DFT-LDA predicts that CaFeSn3 intermetallic (I4mm) (remark: doubtful: it includes the strain energy of another functional's geometry) has an energy of formation of -0.2 eV per atom. r2SCAN+rVV10 predicts that LaO2 (Immm) has an energy of formation of -3.1 eV per atom.